Al<sub>2</sub>Be<sub>3</sub>C<sub>3</sub> [P3m1] was studied in HSE06, where its computed minimum direct band gap equals 3.04 eV. CeO<sub>4</sub>Th [I4<sub>1</sub>/amd] was studied in HSE06, where its computed minimum direct band gap equals 3.52 eV.